Formula & System & Theory & Remark & Result \\
\hline
WO(OH)2⁺ → OH⁺ + WO(OH) (gas phase) & - & ωB97M-V//ωB97X-D3(BJ) & not checked against measurements & ΔE_diss(0 K) 10.39 eV \\
amorphous indium gallium zinc oxide with an atomic ratio of In:Ga:Zn = 1:1:2 & Zn atom (neighbours O at 1.92, 2.12 and 2.13 Å; H at 1.72 Å; nearest metal Zn at 2.97 Å; 1.72 Å from the defect) at an O vacancy holding one H (charge -1; as H on metal; the missing O was bonded to 2 In and 2 Zn; nearest metals In at 1.7 Å, Zn at 1.9 Å, Zn at 2.0 Å, Zn at 2.6 Å and Zn at 3.3 Å) & r²SCAN & not checked against measurements; a learned potential made the glass; it may ionize in a larger cell; metals trap two of the electrons, and in HSE06 such forms are almost never as stable as charge +1; includes a lasting rearrangement of the glass; without the cell's charged background, about 0.2 eV higher per unit of positive charge; with the core hole its sign may differ & initial-state ΔBE(Zn 1s) vs. the Zn mean in the defect-free film 0.22 eV; initial-state chemical shift of the Zn 1s XPS binding energy from the same atom's defect-free value 0.18 eV \\
removal of one chlorine atom from an isolated MoOCl(NH2) molecule to leave MoO(NH2) & - & r2SCAN-D4//ωB97X-D3(BJ) & not checked against measurements; a ground state's spin is unsure & BDE at 0 K 4.45 eV \\
α-alumina & substitutional Cu impurity at the Al site, global-minimum configuration found for each charge state & DD-r2SCAN & not checked against measurements & transition level ε(0/-) measured from the VBM 3.52 eV; pressure coefficient of the (0/-1) charge transition level with respect to the valence band edge 20 meV/GPa; d[EC − ε(0/-1)]/dP 30 meV/GPa \\